First-principles data

At the dielectric-dependent range-separated hybrid r2SCAN level, CH on Se's site in free-standing monolayer 1T-SnSe2 shows a q_max (stable charge states) of 1 e and a most negative stable charge state of -1 e.
At the LAK with a full core hole on r2SCAN geometries level, an O atom (of a hydroxyl; neighbours Zn at 1.98 Å (which has 4 O), Zn at 2.00 Å (4 O), Zn at 2.09 Å (4 O); H at 1.022 Å; 1.02 Å from the defect) at interstitial H (charge +1; as a hydroxyl; nearest metals Zn at 2.3 Å, Zn at 2.3 Å, Zn at 2.7 Å, Zn at 2.7 Å and Ga at 2.8 Å) in a-InGaZnO (In:Ga:Zn = 2:1:3) (remark: such values missed their lab check; a learned potential made the glass) shows an O K-edge NEXAFS onset shift referenced to the same atom without the defect of 1.98 eV and an E_centroid(with defect) − E_centroid(without defect) for the same atom's O K-edge absorption of 1.14 eV.
At the HSE06 on r2SCAN geometries level, an H atom (neighbours Ga at 1.54 Å (which has 3 O); nearest O at 2.45 and 2.63 Å) at an O vacancy holding one H (charge -1; as H on metal; the missing O was bonded to 3 Ga; nearest metals Ga at 1.7 Å, Ga at 1.9 Å, Ga at 2.1 Å, Ga at 3.1 Å and Ga at 3.3 Å) in amorphous Ga2O3 (a-Ga2O3) (remark: such values missed their lab check, which had only other elements; a learned potential made the glass; metals trap two of the electrons; includes a lasting rearrangement of the glass) shows a C_Q(²H) of 0.082 MHz and an EFG tensor asymmetry of 0.10.
At the hybrid DFT (HSE06) level, a P vacancy near the interface of HfO2 on In-terminated InP(001) (2.0 Å into the InP from interface 2, the lower cation-terminated (001) face of InP against HfO2, at a site bonded to 4 In) (remark: one site in one model; includes a wider rearrangement of the stack; this method missed its lab check; includes rebonding) shows a trap energy E_T − E_v in InP band-edge reference, vertical transition +1 → 0 of 1.74 eV, a lattice relaxation energy following the vertical +1 → 0 transition of 0.58 eV, a trap energy E_T − E_v in InP band-edge reference, vertical transition 0 → +1 of 0.55 eV, a lattice relaxation energy following the vertical 0 → +1 transition of 0.60 eV and a mass-weighted distortion ΔQ (+1/0) of 12.7 amu^½ Å.
According to DD-r2SCAN, Ga_Sn–Nb_Sn in rutile stannic oxide (lowest formation energy configuration for each q) (remark: the supercell may bias an open shell's anisotropy; not checked against measurements) has a P_min (q = +1, E_F at VBM), lowest principal value of the elastic dipole tensor P_ij (P > 0 for expansion) of -14.6 eV, an intermediate principal value of the elastic dipole tensor (positive = expansive) for charge state +1, Fermi level at the VBM of -9.7 eV and a maximum eigenvalue of the elastic dipole tensor P_ij for q = +1 and E_F = E_VBM (positive = expansive) of 2.3 eV.
At the r2SCAN+rVV10 with HSE06 band edges level, the point defect Br_Se in GeAsSe (space group Pnna) (for atomic reservoirs at Δμ(Br) = 0 eV and Δμ(Se) = 0 eV, zero being the pure element) (remark: the defect may not keep this charge in a larger cell; not checked against measurements) shows a ΔE_f(q = -2) with the Fermi energy at the VBM of 5.12 eV.
According to DLPNO-CCSD(T)/CBS//B3LYP-D4 plus ωB97M-V/SMD solvation, OH⁻ attack on cluster-modeled low-k organosilicate (Si(OH)3-CH3) in water with Si-C bond rupture (without additional explicit water molecules, etchant 1 mol L⁻¹, associative route) (remark: this method missed its lab check; with so few waters the separated reactants lie too high, so the etchant seems too reactive) has a Gibbs free energy of the reactant complex relative to the separated reactants at 25 °C of -44.1 kJ/mol, a G(TS1) − G(separated reactants) for Si–O formation at 25 °C of 15.9 kJ/mol, a free energy of the adduct intermediate relative to the isolated reactants at 25 °C of -11.3 kJ/mol, a Gibbs energy of the Si–C cleavage/H-transfer transition state (TS2) at 25 °C measured from the reactants at infinite separation of 70.1 kJ/mol and a Gibbs free energy change from the separated reactants to the product complex at 25 °C of -130.5 kJ/mol.
At the r2SCAN+rVV10 level, the etch step (*O)2SiF2 + HF(g) + H2O(g) → (*O)SiF3 + *OH + H2O(g) (HF breaking the Si-O back bond, with H2O as the proton's relay) on α-quartz SiO2(0001) at a coverage of 9.7 F nm⁻² (1.44 nm² slab model) (remark: a state may be no true minimum; one edge is a state of the slab's back) shows a slab HOMO energy vs. vacuum after reaction, with any gas-phase product removed of -9.24 eV and a position of the slab's lowest empty electronic level after the step and loss of any gaseous product (vacuum level set to zero) of -2.69 eV.
At the RPA@PBEsol//r2SCAN+rVV10 level, the reaction O(surface) + 2 HCl(g) → 2 Cl(surface) + H2O(g) on initially bare TiO2-terminated tetragonal SrTiO3(001) surface with 2 Cl in place of each of 2.5 O per nm² (A = 1.21 nm² per surface cell) (remark: not checked against measurements) shows an integral reaction energy at this coverage, averaged from zero coverage of -1.74 eV.
At the LAK on r2SCAN geometries level, an O atom (bonded to 1 Ga and 2 Zn; 2.94 Å from the defect) at an O vacancy holding two H (charge 0; as two H on metals; the missing O was bonded to 1 Ga and 3 Zn; nearest metals Ga at 1.6 Å, Zn at 2.1 Å, Zn at 2.2 Å, Zn at 3.0 Å and Zn at 3.5 Å) in amorphous ternary oxide containing gallium and zinc in a mole ratio of 1 to 5 (remark: such values missed their lab check; a learned potential made the glass; includes a lasting rearrangement of the glass) shows a ¹⁷O quadrupolar coupling constant C_Q of 3.68 MHz.
According to r2SCAN on HSE06 geometries, O_As–Si_As in ZB gallium(III) arsenide (charge -1, spin 1/2, about C1 symmetry, nucleus: As with 4 Ga at 2.44 to 2.47 Å, 2.47 Å from the atom with the most spin) (remark: this charge is never the stable one; the isotropic part lacks core polarization; in a test radical the isotropic part was over 25% off the all-electron value) has an isotropic hyperfine coupling to arsenic-75 of 108 MHz and an axial hyperfine interaction parameter b for ⁷⁵As (where A∥ = a + 2b) of 14.9 MHz.
At the rev-vdW-DF2 level, an ordered monolayer of the phosphonic acid C10H6F17O3P (R-PO(OH)2 → RPO3H* + ½ H2, R = 1H,1H,2H,2H-perfluorodecyl) on adsorbate-free Pt(111) surface (3 molecules/nm², 1 per cell) (remark: this kind of calculation missed its lab check; such changes were mostly too negative) shows a coating-induced work function change of -0.15 eV.
At the r2SCAN+rVV10 level, the etch step *Zr + *OH + HF(g) + H2O(g) → *Zr-F + H2O(g) + H2O(g) (HF turning OH into H2O, with H2O as the proton's relay) on ZrO2(001) (monoclinic phase), hydroxylated with 7.5 bridging OH/nm² (1.07 nm² slab model) shows a HOMO level of the slab before the etch step (E_vac = 0) of -7.10 eV, an E_LUMO (slab, before reaction, vs. vacuum) of -2.71 eV and an outward dipole moment of the cell at the TS relative to the unreacted surface of 0.10 e Å.
According to PBEsol on HSE06 geometries, Mn on Ga's site next to a vacancy of Ga in wurtzite GaN (space group P63mc) (charge +2, spin 5/2, about Cs symmetry, nucleus: Ga with 4 N at 1.93 to 1.95 Å, 6.11 Å from the atom with the most spin, mean of 2 alike) (remark: a state with opposed spins is lower; the ground state is unsure; not a gapped ground state in this method; the isotropic part lacks core polarization) has a ⁶⁹Ga isotropic hyperfine coupling of -17.8 MHz and a dipolar hyperfine coupling T(⁶⁹Ga) (A∥ = A_iso + 2T) of -0.38 MHz.
According to RPBE on rescaled r2SCAN geometries, a free-standing 0.55 nm thick (001) film of HfSi2 (space group Cmcm) (3 atomic layers, 300 K, current along [1-10]) (remark: not checked against measurements) has a ballistic conductance normalised to width of 4.07 G₀/nm, a conductance per unit cross-section in the ballistic limit of 0.572 ×10¹⁵ S/m², a ballistic G/A as a fraction of the bulk value of 2.29 and a CRTA conductivity divided by the bulk value at identical τ of 2.93.
According to PBEsol ΔSCF on r2SCAN+rVV10 geometries, a surface Si atom (bonded to 2 Si and Ge, and to N of the adsorbate; 0.6 Å below the adsorbate-free surface's top heavy atom) beside intact adsorbed HNMe2 on (100)-oriented Si0.5Ge0.5 with a bare surface (tilted dimers, p(2×2) superstructure) (θ = 0.82 nm⁻²) (remark: one random arrangement of the alloy) has an E_B(Si 2p3/2) (adsorbate-free surface E_vac = 0, calibrated to one experimental line) of 104.82 eV and a XPS chemical shift of Si 2p3/2 from the substrate component of 0.53 eV.